Computed values

With r²SCAN, we obtain for SrAg8Al4 (I4/mmm) a stiffness coefficient c11 of 158 GPa, a stiffness coefficient c12 of 56.4 GPa, a stiffness coefficient c13 of 53.3 GPa, a stiffness coefficient c33 of 154 GPa, a stiffness coefficient c44 of 19.7 GPa and a stiffness coefficient c66 of 29.3 GPa. With r2SCAN+rVV10, we obtain for Ba4SnTeI2 (P2/m) a ρλ along the worst axis of 899 ×10⁻¹⁶ Ω m². Calculations on CaGeO3 (P-1) with r²SCAN yield an energy separation between the two highest valence bands of 0.00 eV. With r2SCAN+U, we obtain for RbKCrO3 (P-1) a hole eff. mass (6° from a) of 5.7 m_e, a hole effective mass m_h* at 14° from the b* axis of 20 m_e and a hole effective mass at 17° from the c axis of 44 m_e. With r2SCAN+U, we obtain for NiPtO4 (Cmmm) a size of the spin moment per nickel atom with spin-orbit interaction included of 1.49 μ_B and a size of the spin moment per platinum atom with spin-orbit interaction included of 0.38 μ_B. With r2SCAN+rVV10, we obtain for BaRh2F12 (P-1) a Néel point of 18 K, a magnetic transition temperature (MFA) of 33 K, a Curie-Weiss temperature θ_CW of 30 K, a spin wave (SW) bandwidth W_SW of 18 meV, a max. magnon speed of 0.89 km/s and a slowest magnon speed of 0.34 km/s. Calculations on PtCuSi (Pnma) with r²SCAN yield a Pt–Si nearest-neighbor distance of 2.36 Å and a Cu–Si nearest-neighbor distance of 2.47 Å. Calculations on CeAg3Br8 (R-3m) with r2SCAN+rVV10 yield an Ag–Br nearest-neighbor distance of 2.69 Å and a Ce–Br nearest-neighbor distance of 2.80 Å.